Calculated properties

We ran r2SCAN+rVV10 on α-In2Se3-type AlInTe3 QL, atomic order Te-Al-Te-In-Te (bottom first) (the polar form is the one with its fourfold metal below, uniform polarization reversal at fixed lattice, starting with the fourfold metal below and sixfold above, s is the path length over all atoms) (remark: not checked against measurements) and found that its energy along the path relative to s = 0, at s = 5.06 Å is 71.0 meV per 5-atom cell.